Calculated properties

Compound; Symmetry; Case; Theory; Result
HfN2Zn; R-3m, No. 166; -; SevenNet-l3i5 (machine-learned potential); lowest optical phonon at the zone centre (negative if imaginary) -79.87 cm⁻¹
Au2BiIn; Pmmn, No. 59; -; PBEsol; volume 23.5 Å³/atom
InIrMgZr; F-43m, No. 216; uniaxial strain ε = -1.5% along [110]; MS2; calculated band gap 0.72 eV
FeNi; Cmmm, No. 65; -; PBEsol+DMFT; "largest lasting moment of a d shell in the paramagnet 1.998 μB; largest instantaneous moment of a d shell 2.462 μB"